| Crystal | Symmetry | Case | Theory | Remark | CBM effective mass [m_0] |
|---|---|---|---|---|---|
| PtNiO₄ | #164 | -3% [0001] uniaxial strain, lateral dimensions fixed | rVV10 | doubtful: the gap is so narrow that the bands may be inverted | 1.16 |
| C₂H₆Zn | #14 | - | rVV10 | - | 0.65 |